C3 Ge1 Sn4 [Amm2, orthorhombic]
functional: PBE+D3
density of states within about 0.2 eV of the Fermi level: 0.106 states/eV per atom

C1 Si4 Sn3 [Pm, monoclinic], under uniaxial strain of +2% in the [010] direction
functional: DFT-PBEsol
density of states within about 0.2 eV of the Fermi level: 0.232 states/eV per atom
energy relative to the unstrained cell: 2.022 meV/atom
uniaxial stress, positive in tension: 0.819 GPa

Hf3Zr4Si [Pmm2]
functional: DFT (LDA)
density of states within about 0.2 eV of the Fermi level: 1.058 states/eV per atom

Ga1 In2 Sb3 [P3m1, trigonal]
functional: r2SCAN+D4
density of states within about 0.2 eV of the Fermi level: 0.022 states/eV per atom